PET-OMAD-S (machine-learned potential) predicts that SrRhSi3 (I4mm, #107) (remark: without LO-TO splitting) has a highest zone-center phonon of 337 cm-1. HSE06 predicts that HgAt (F-43m, #216) has a formation energy of -0.24 eV/atom. PBEsol predicts that LaLuO3 (P-6m2) has an elastic Debye temperature of 314.0 K. PBEsol gives YScGaN3 (P3m1) (+1.5% uniaxial strain along [1-100], other dimensions held) an energy relative to the unstrained cell of 2.663 meV/atom and a uniaxial stress, positive in tension of 4.963 GPa. SevenNet-0 (machine-learned potential) predicts that Na5BiF8 (C2/m, #12) has a formation energy of -2.61 eV/atom. LDA predicts that vanadium dioxide (Fm-3m, #225) has a formation energy of -2.42 eV/atom. Experiment gives VO2 (P21/c) a formation enthalpy of -717.6 kJ/mol (298.15 K). HSE06 gives HfTaGe (Fmmm) a formation energy of -0.58 eV/atom. HSE06+BSE gives K3NbO4 (Imm2, #44) a binding energy of the lowest direct exciton of 1.169 eV and a refractive index at 589 nm with excitons of 1.697. LDA predicts that Al4As3Bi (P-43m, #215) has a formation energy of -0.29 eV/atom. PET-OMat-S (machine-learned potential) gives In3GaS4Te2 (P1, #1) a volume of 31.1 Å³/atom. PBEsol gives InGa2AlP4 (P-42m, #111) (+0.5% biaxial strain parallel to (001)) (remark: doubtful) a static dielectric constant of 12.6. HSE06 gives LiLa2O3H (Immm) a calculated band gap of 3.15 eV.